First-principles data

bare Pt(111) surface, ordered monolayer of the carboxylic acid C11H5F17O2 (R-COOH → RCOO* + ½ H2, R = 1H,1H,2H,2H-perfluorodecyl), 3 molecules/nm², 1 per cell | rev-vdW-DF2 (remark: this kind of calculation missed its lab check; such changes were mostly too negative) | change in work function on coating -0.06 eV
uncoated W2N(001) in the tetragonal β-Mo2N structure type, ordered monolayer of the carboxylic acid C19H38O2 (R-COOH → RCOO* + ½ H2, R = octadecyl), 5.46 molecules/nm², 1 per cell | BEEF-vdW on rev-vdW-DF2 geometries (remark: this kind of calculation missed its lab check; such changes were mostly too negative) | change in work function on coating -1.42 eV